[DFT (PBE)] Zn5S4Se (R3m, #160): formation energy per atom = -0.8 eV atom⁻¹